Cd₂Sc [#191] (lattice fixed to that of YCd₂) was studied in BEEF-vdW, where its computed band gap equals 0.0 eV. InZrSe [#129] was studied in MVS, where its computed band gap equals 0.0 eV.